[r²SCAN] Sr2Ir3InSn4 in P-4m2: g(EF) = 0.60 per eV per atom